Calculated properties

Compound; Space group; Theory; DOS within ~0.4 eV of EF [states/eV per atom]
Ti6IrSb; Pm-3; WC; 1.284